- In5N3P2 (R3m, no. 160): LDA density of states N(E) averaged over approximately EF ± 0.4 eV 0.086 states/eV per atom
- IrCuAl6 (P4/mmm, no. 123), neutral aluminum-on-iridium antisite, relative to the pure elements, supercell of 32 atoms: PBEsol defect formation energy 1.58 eV
- corundum-type Ti2O3 (R-3c), Pd substituting for Ti, 1 in 16: HSE06 (remark: doubtful: it includes the strain energy of another functional's geometry) substitution energy 5.41 eV
- TaNbNi (Fddd, no. 70), (100)-oriented surface, d_slab = 7.5 Å: SG4 (remark: doubtful: it includes the strain energy of another functional's geometry) surface energy per unit area 2.75 J/m²
- Ti4Ni2O (Fd-3m), Pt substituting for Ni, 1 in 8: PBEsol density of states N(E) averaged over approximately EF ± 0.4 eV 1.039 states/eV per atom
- In8P3Sb5 (P4mm), Si substituting for P (site 1 of 3), 1 in 6: HSE06 density of states N(E) averaged over approximately EF ± 0.4 eV 0.345 states/eV per atom
- Nb2C (P-3m1, no. 164), iron substituting for niobium, sublattice concentration 1/18: r2SCAN density of states N(E) averaged over approximately EF ± 0.4 eV 0.467 states/eV per atom
- ε-InSe, iron substituting for selenium (site 1 of 2), dopant: Fe, 25%: r2SCAN+rVV10 (remark: doubtful: the moment doesn't fit the electron count, so bands are partly filled on this k-mesh) net spin magnetization integrated over the cell 2.531 Bohr magnetons, maximum local spin moment 2.820 Bohr magnetons